First-principles data

1. ordered PbS0.5Se0.25Te0.25 (C2/m): PET-OMat-S (machine-learned potential) bulk modulus B 47 GPa
2. HfV4W (F-43m): DFT (PBEsol) ν_VRH 0.421, vL (polycrystal) 4.824 km s⁻¹, aggregate shear-wave velocity VS 1.786 km s⁻¹, Debye temperature from elastic wave velocities 246.5 K
3. TiMoS4 (R3m), uniaxial ε_[1-100] = -2.4%, ε⊥ = 0: HSE06+D3(BJ) calculated energy band gap 0.0 eV
4. beta-Ag2CdI4 (I-42m), under biaxial strain of -1.2% in the (100) plane: vdW-DF-cx elastic strain energy 0.554 meV atom⁻¹, average in-plane stress (tensile positive) -0.229 GPa
5. TiNb2 (Cmmm): MS1 average volume per atom 18 Å3/atom
6. Pt4InSn7 (P-43m): DFT (PBEsol) average volume per atom 22 Å3/atom
7. MgAuO2 (C2/m): hybrid DFT (HSE06) average distance from the Mg site to its 6 nearest neighbors 2.323 angstrom
8. Hg3MgSeTe3 (Pmm2): SOGGA formation enthalpy -0.3 eV per atom
9. Hf2Ti3Mn (R-3m): DFT (r2SCAN) electronic density of states near the Fermi level (within about 0.2 eV) 1.207 states/eV per atom
10. ordered Hg0.25Cd0.75Te (I-42m): DFT (r2SCAN) (remark: without LO-TO splitting) maximum zone-center phonon frequency (no LO-TO splitting) 150 cm-1
11. ordered PbZn2S2.5Se0.5 (R3m): DFT (LDA) (remark: doubtful: it includes the strain energy of another functional's geometry) formation enthalpy -0.6 eV per atom
12. Sc4In2YN7 (R3m): DFT (PBEsol) total (electronic + ionic) dielectric constant 49
13. ordered InP0.25As0.5Sb0.25 (P-4m2): r²SCAN+D3(BJ) formation enthalpy -0.3 eV per atom
14. Y2ZrN3 (C2/m): HSEsol average volume per atom 13 Å3/atom
15. AgPtCuAl (Pmmm): rev-vdW-DF2 calculated energy band gap 0.0 eV
16. BiAsO4 (I41/a), -1.5% biaxial strain in the (110) plane, other dimensions held: DFT (PBEsol) (remark: without LO-TO splitting) maximum zone-center phonon frequency (no LO-TO splitting) 796 cm-1